Calculations on NaLi2Bi (space group R3m) with HSE06 yield a calculated band gap of 0.5 eV.
With PBEsol, we obtain for aluminum niobate (space group F-43m) a frequency of the lowest Γ-point optical mode (negative values denote imaginary frequencies) of 48.17 cm-1, an average ε_∞ of 2.314, a long-wavelength index of refraction (isotropic average) of 1.521 and an extraordinary minus ordinary refractive index of 0.000.
Calculations on Ta3Co3Rh2 (space group Amm2) with r2SCAN yield an average distance d_avg from Co to the 12 nearest atoms of 2.700 Å.
With PBEsol, we obtain for Zr5SiN8 (space group R-3m) (remark: doubtful: the cell and its end members may not have kept one structure) a mixing enthalpy with respect to Fd-3m Si3N4 and Fd-3m Zr3N4 of 166.6 meV atom⁻¹.
Calculations on KRhSe2 (space group R3m) with SCAN yield a calculated band gap of 1.1 eV.
Calculations on ordered Cs0.5Rb0.5S (space group Imm2) with PBEsol (remark: without LO-TO splitting) yield a highest optical phonon frequency at Γ of 481 cm-1.
Calculations on SnPdMg5 (space group P4/mmm) with PET-OMat-S (machine-learned potential) yield a frequency of the lowest Γ-point optical mode (negative values denote imaginary frequencies) of 90.70 cm-1.
With HSE03, we obtain for ordered Ga0.4Al0.6As (space group Cm) a polycrystalline longitudinal sound velocity of 5.571 km s⁻¹, a polycrystalline transverse sound velocity of 3.237 km s⁻¹ and an elastic-constant Debye temperature T_D of 375.9 K.
Calculations on ThSr2S4 (space group Cmmm) with SevenNet-l3i5 (machine-learned potential) yield a V/N of 32 Å³/atom.
Measurements on CrSi2 (P6222) find a band gap of 0.35 eV (C40, thermal gap, resistivity and Hall effect). Calculations on C40 chromium disilicide with DD-r2SCANH yield a calculated band gap of 0.8 eV.
With PBEsol, we obtain for chalcopyrite magnesium silicon arsenide a polycrystalline shear modulus in the Voigt-Reuss-Hill approximation of 27.00 GPa, a Hill Young's modulus E_H of 70.82 GPa, an elastic stiffness c11 of 99.38 GPa, an elastic stiffness c12 of 45.88 GPa, an elastic stiffness c13 of 53.19 GPa and an elastic stiffness c33 of 68.03 GPa.
In experiments on unstrained In2S3 (β, I41/amd), the band gap is 2.1 eV (indirect). With AM05, we obtain for indium sulfide (space group C2/m) (+3% biaxial strain parallel to (001), zero out-of-plane strain) a calculated band gap of 1.0 eV.